DFT results

rubidium bismuth fluoride Rb₃BiF₆ [#146], neutral vacancy on the Rb sublattice (site 2 of 3), 30-atom cell; WC; net magnetic moment of the simulation cell (spin only) 1 μB; maximum atom-resolved spin moment 0.209 μB
Ti-Mo-Ir compound Ti₃MoIr [#63], (001) facet, 4.4 Å film; PBEsol; work function φ 4.41 eV
PtHf₂S₃Se₃, neutral vacancy on the S sublattice (site 1 of 3) in a sheet, 27-atom cell; HISS+SOC; calculated largest energy gap near the Fermi level 0.933 eV; calculated energy separation between the highest filled and lowest empty states 0.933 eV
lanthanum scandium oxide La₃ScO₆ [#146]; HSE06; excess enthalpy over a mechanical mixture of R-3c La₂O₃ and R-3c Sc₂O₃ 26.81 meV/atom